- Pt$_3$GeS$_4$ [Pmm2]: AM05 calculated VBM–CBM gap 0.0 eV
- AlB2-type YSi$_2$, uniaxial strain ∥ [0001]: +1%: PBEsol electronic density of states near the Fermi level (within about 0.2 eV) 0.578 states/eV per atom, Fermi velocity averaged over the Fermi surface 7.004 10⁵ m/s, energy difference ΔE with respect to the unstrained lattice 0.730 meV per atom, uniaxial tensile stress (negative in compression) 1.163 GPa
- ordered Hf$_{0.25}$Zr$_{0.75}$S$_{0.75}$Se$_{1.25}$ [Cm], under 8 GPa pressure: r2SCAN+D3(BJ) cell parameter a 23.28 Å, b-axis lattice constant 3.617 Å, unit-cell parameter c 6.241 Å, density ρ 6.187 g/cm³, average nearest-neighbor distance 2.560 Å, minimum first-shell distance around Zr 2.518 Å
- K$_2$SI$_3$Br$_3$ [Fmm2], +0.8% isotropic strain within the (001) plane: HSE06 calculated VBM–CBM gap 1.5 eV